Computed values

With PBEsol, we obtain for orthorhombic Ta₃SbO₁₀ (Pmm2, no. 25) a calculated E_gap of 1.3 eV.